With hybrid DFT (HSE06), we obtain for Cd substituting for Si in Y5Si3 (P63/mcm) (1 in 18) a substitution energy of 1.97 eV.